| Compound | Space group | System | Functional | Remark | Result |
|---|---|---|---|---|---|
| amorphous In-Ga-Zn-O (In:Ga:Zn = 2:1:1) | - | Zn atom (bonded to 4 O; 3.51 Å from the defect) at an O vacancy holding one H (charge -1; as H on metal; the missing O was bonded to 1 In, 1 Ga and 2 Zn; nearest metals In at 1.8 Å, Zn at 2.0 Å, Zn at 2.3 Å, Ga at 2.7 Å and Ga at 3.5 Å) | LAK on r2SCAN geometries | such values missed their lab check; a learned potential made the glass; it may ionize in a larger cell; metals trap two of the electrons, and in HSE06 such forms are almost never as stable as charge +1 | ⁶⁷Zn quadrupole coupling constant (C_Q) 23.1 MHz |
| substitutional defect H_Se in an unsupported 1T-SnSe2 sheet one monolayer thick | - | - | rev-vdW-DF2 | depends on the cell's size; not checked against measurements | neutral defect formation energy referenced to H2 gas and solid Se 1.26 eV |
| gas-phase reaction RhCp(CO)2 + H2 → RhH(CO)2 + CpH | - | - | r2SCAN-D4//PBE0-D3(BJ) | not checked against measurements; the saddle lies below the separated products; oxidative addition wasn't searched | apparent enthalpy barrier of the single step at 298 K, relative to infinitely separated reactants 133.8 kJ mol⁻¹ |
| TiSi | Pnma | O trapped at a vacancy of Si, O next to 5 Ti | RPBE on rescaled r2SCAN geometries | not checked against measurements | vacancy trapping energy of interstitial oxygen neglecting zero-point energy (positive when trapping is favorable) 2.95 eV; trapping energy of interstitial oxygen at the vacancy (positive if trapping is favourable, including r2SCAN zero-point energy) 2.97 eV |
| gas-phase dissociative electron attachment e⁻ + SH(NMe2) → S(NMe2) + H⁻ | - | - | PBE0-D3(BJ)//ωB97X-D3(BJ) | not checked against measurements | 0 K thermochemical limit for the reaction 2.20 eV |
| freestanding Al2O3 thin film with (100) surfaces and 4 cation layers derived from the bulk θ structure (C2/m) | - | indexed on a 11.8 × 2.9 × 5.6 Å cell, bare | r2SCAN+rVV10 | this method missed its lab check | interlayer relaxation between cation layers 1 and 2 relative to the bulk (numbered from the surface, averaged over both faces) -0.1 %; interlayer relaxation between cation layers 2 and 3 relative to the bulk (numbered from the surface, averaged over both faces) -1.5 % |
| bare molybdenum(110) versus amorphous SiO2, OH coverage 4.1 nm⁻² | - | initial uptake of HfCl4 after the inhibitor ethanol (100 Pa; a full layer wherever it stays), precursor at 10 Pa | transition-state theory on r2SCAN+rVV10 (no better than guessing on published processes) | this method missed its lab check on sticking probabilities; first steps on ideal surfaces, not a film's selectivity; one patch of a glass that a learned potential made; the slab has a lower form; this approach missed its lab check on selectivity; uptake on Mo(110) is rough | log10 of the ratio of the uptake rate on Mo(110) to that on SiO2 at 150 °C -10.6; log10 of the ratio of the uptake rate on Mo(110) to that on SiO2 at 250 °C -9.4; log10 of the ratio of the uptake rate on Mo(110) to that on SiO2 at 350 °C -8.6 |
| anatase TiO2 with 2 Sc for Ti and 1 O vacancy in 16 formula units | - | lowest arrangement found, stress-free, space group Pm | r2SCAN+rVV10 | not checked against measurements | ECoN(Ti) 5.7; largest Ti displacement magnitude u_max from ideal positions 0.25 Å; largest O displacement magnitude u_max from ideal positions 0.44 Å |
| dimer opening by HF2⁻ in water at the Si-Si bond of Si(OH)-Si (silicon cluster model: Si9 cage from Si(100), H-terminated) | - | 3 further explicit waters, etchant at 1 mol/L, associative path | ωB97M-V/SMD//B3LYP-D4 | this method missed its lab check | gas-phase electronic energy term in the Gibbs free energy barrier ΔG‡ at 25 °C -112.7 kJ mol⁻¹; solvation contribution to the Gibbs free energy of activation (implicit solvent, 25 °C) 97.6 kJ mol⁻¹; contribution of the zero-point energy change to the free energy of activation at 25 °C 6.6 kJ mol⁻¹; thermal enthalpy part of the Gibbs energy barrier at 25 °C -1.7 kJ mol⁻¹; −TΔS contribution to ΔG‡ at 25 °C 59.9 kJ mol⁻¹ |
| α-cristobalite SiO2(101) with 4.9 single silanols per nm² | - | etch step (*CH2)SiF2(CH3) + HF(g) + NH3(g) → *CH3 + NH3(g) + SiF3(CH3)(g) (HF breaking the last Si-C back bond, with NH3 as the proton's relay), 1.63 nm² cell | rev-vdW-DF2//r2SCAN+rVV10 | r2SCAN+rVV10 missed its lab check on barriers; a higher saddle may lie on the way; the saddle covers only a later part of the step; the saddle covers only part of the step | E_a,rev (from adsorbed products) 2.09 eV |
| amorphous indium gallium oxide with an atomic In:Ga ratio of 1:1 | - | In atom (bonded to 5 O; to 6 O without the defect; 2.49 Å from the defect) at an O vacancy (charge 0; the missing O was bonded to 4 In; nearest metals In at 1.7 Å, In at 2.1 Å, In at 2.5 Å, In at 2.6 Å and Ga at 3.8 Å) | LAK on r2SCAN geometries | such values missed their lab check, which had only other elements; a learned potential made the glass; includes a lasting rearrangement of the glass | ¹¹⁵In nuclear quadrupole coupling constant (C_Q) 208 MHz |
| InGaZnO4 (amorphous) | - | O atom (bonded to 1 In and 2 Ga; 2.57 Å from the defect) at interstitial H (charge -1; as H on metal; nearest metals Zn at 1.7 Å, Ga at 1.7 Å, Zn at 2.7 Å, Ga at 3.2 Å and Ga at 3.2 Å) | LAK on r2SCAN geometries | such values missed their lab check; a learned potential made the glass; usually not the lowest form at this charge | C_Q(¹⁷O) 4.69 MHz |
| gas-phase reaction TaCl4(OPh) → TaCl4 + OPh | - | - | CCSD(T)//PBE0-D3(BJ) | not checked against measurements | BDE at 298 K 322.9 kJ mol⁻¹ |
| c-Si | - | pair made of a substitutional gallium atom and a substitutional zinc atom (Ga_Si–Zn_Si), charge 0, spin 1/2, about Cs symmetry, nucleus: Ga with 3 Si at 2.36 to 2.38 Å, part of the defect, 4.12 Å from the atom with the most spin | DD-PBE0 on HSE06 geometries | probably depends on the cell's size | spin density integrated over the atom's Voronoi cell 0.013 electrons |
| borosilicate glass with four B to 15 Si (modelled as Si30B8O72) | - | reaction Si-O + HF → Si-F + H-O of one molecule with one Si-O bond, at one 1.63 Å bond picked as typical, with the attacked Si bonded to 4 O, and the leaving O to 2 Si at an angle of 124° to the bond | r2SCAN+rVV10 | this method missed its lab check on reaction energies; the glass is a bond-switching model | net reaction energy E_rxn (reference: molecule in vacuum and empty glass matrix, negative values favorable) -0.14 eV |
| amorphous phase of CaMgSi2O6 | - | reaction Si-O + H2O → Si-OH + H-O of one molecule with one Si-O bond, at one 1.68 Å bond picked as typical, with the attacked Si bonded to 4 O, and the leaving O to 2 Si and 1 Ca at angles of 89° and 124° to the bond, at the transition state | r2SCAN+rVV10 | a learned potential made the glass; other bonds change too | imaginary wavenumber ν̃‡ with the spectator glass atoms fixed 525 cm^-1; Si(attacked)–O(leaving) distance 1.90 Å; distance of the molecule's oxygen atom from the attacked silicon atom 1.94 Å; O(molecule)–H(transferred) distance 1.32 Å; d(O_leaving–H_transferred) 1.13 Å |